When AgBaGe₃ (I4mm) is calculated with PBEsol, the formation energy is -0.41 eV/atom.

When ZrPd8 (I4/mmm) is calculated with PET-OMat-S (machine-learned potential), the formation energy is -0.44 eV/atom.

We ran PBEsol on Zn5AuCu2 (I4/mmm) and found that its formation energy is -0.10 eV/atom.

When LaSi₂NbO₈ (I-4m2) is calculated with LDA, the formation energy is -3.16 eV/atom.

We ran r2SCAN on SnMg₄SiO₈ (F-43m) and found that its formation energy is -2.77 eV/atom.

When Sr2AuSb (Amm2) is calculated with LDA, the formation energy is -0.92 eV/atom.

When NiTaSi₄ (R-3m) is calculated with HSE06 (remark: doubtful: it includes the strain energy of another functional's geometry), the formation energy is -0.21 eV/atom.

We ran LAK on Bi₄SSeTe₄ (Pm) (remark: doubtful: it includes the strain energy of another functional's geometry) and found that its formation energy is -0.17 eV/atom.

We ran MACE-MPA-0 (machine-learned potential) on LiYSSe (Cmm2) and found that its formation energy is -1.74 eV/atom.

When Ti3Se5S (P31m) is calculated with r2SCAN+D3(BJ), the formation energy is -1.35 eV/atom.

When TiZrN (Cmmm) is calculated with RPA@r2SCAN, the formation energy is -1.28 eV/atom.

When NbTaN (P4/nmm) is calculated with HSE06, the formation energy is -0.78 eV/atom.

We ran rev-vdW-DF2 on CdI2-type silicon disulfide and found that its formation energy is -0.69 eV/atom. Experiment gives SiS2 (Ibam) a formation enthalpy of -250.6 kJ/mol (298 K).

When Hg₅S₄Te (I-4m2) is calculated with HSE06 (remark: doubtful: it includes the strain energy of another functional's geometry), the formation energy is -0.23 eV/atom.

We ran PET-MAD-S 1.6 (machine-learned potential) on Cs2ZnI3Cl (Immm) and found that its formation energy is -1.52 eV/atom.

We ran PBEsol on Au₄Ru₄MoTa₃ (Imm2) and found that its formation energy is -0.07 eV/atom.

When In₃PO₇ (R3m) is calculated with PBEsol, the formation energy is -1.82 eV/atom.

When MgCdZn2S4 (Cm) is calculated with optB86b-vdW (remark: doubtful: it includes the strain energy of another functional's geometry), the formation energy is -1.01 eV/atom.

When YB2C2 (P4/mbm) is calculated with PBEsol, the formation energy is -0.50 eV/atom.

We ran LDA on Ni8Sn (I4/mmm) (remark: doubtful: it includes the strain energy of another functional's geometry) and found that its formation energy is -0.01 eV/atom.

When Al₂Hf₄Si₃Ge (Cm) is calculated with r2SCAN, the formation energy is -0.64 eV/atom.

When Ba2AuCu2 (R-3m) is calculated with PBEsol, the formation energy is -0.16 eV/atom.

When YKSe₂ (P-3m1) is calculated with optB88-vdW, the formation energy is -1.85 eV/atom.

We ran r2SCAN on InTlCs₂Cl₄ (P2/m) and found that its formation energy is -1.63 eV/atom.